DFT results

| Crystal | Case | Method | Remark | Result |
|---|---|---|---|---|
| nitrogen incorporated in place of oxygen in a low-density amorphous InGaZnO₄ network (mass density 5.24 g/cm³) | O site, originally CN = 3 with r(O–Ga) = 1.84, 1.84 Å and r(O–Zn) = 2.04 Å | r²SCAN | a learned potential made the glass; not checked against measurements, and a related check on crystals missed; the RPA puts such levels lower in energy; one site in one model | transition level below conduction band (+1/-1) 0.55 eV |
| OH-terminated amorphous SiO₂ (4.1 OH nm⁻²) | reaction C6H4N3* + H* → benzotriazole at a full inhibitor layer of benzotriazole (bound by benzotriazole + OH* → C6H4N3* + H2O; 2.1 per nm²), 1.45 nm² of surface per supercell | optB88-vdW//r2SCAN+rVV10 | r2SCAN+rVV10 missed its lab check on layers' densities and losses; one patch of a glass that a learned potential made; the saddle covers only part of the step; the slab has a lower form | activation barrier 1.80 eV |
| (0001) face of ruthenium with 25% of its hcp hollows filled by oxygen in a 2×2 superstructure | surface O atom (bonded to Ru, and to Si of the adsorbate; 0.8 Å above the adsorbate-free surface's top heavy atom) beside reacted SiH2(NMe2)2 (split into C4H12N2Si (on O and Ru) and 2 × H (on Ru)), surface concentration Γ = 0.99 nm⁻² | r2SCAN ΔSCF on r2SCAN+rVV10 geometries | its lab check passed, but had no case like this; other products may be lower | core-level O 1s binding energy (from the Fermi level, calibrated to one measured line) 529.28 eV |